- CsBF4 (cesium fluoroborate) [Pnma]: LDA (remark: doubtful: it includes the strain energy of another functional's geometry) formation energy from the elements -3.22 eV/atom; vs measured: formation enthalpy -1887.8 kJ/mol (298 K)
- RbCl2F [P4/mmm]: WC formation energy from the elements -1.59 eV/atom
- LaSc2In3 [P4/mmm]: r²SCAN formation energy from the elements -0.57 eV/atom
- Ti3IrCo2 [P4/mmm]: GGA-PBEsol formation energy from the elements -0.55 eV/atom
- Ti3Mo [Fm-3m]: AM05 (remark: doubtful) formation energy from the elements 0.01 eV/atom
- ZrTiPt2Si2 [Pmc21]: r2SCAN+SOC (remark: doubtful: it includes the strain energy of another functional's geometry) formation energy from the elements -1.13 eV/atom
- In6P5As [C2]: r²SCAN formation energy from the elements -0.38 eV/atom
- MgAl2Se2S2 [C2]: TM formation energy from the elements -1.08 eV/atom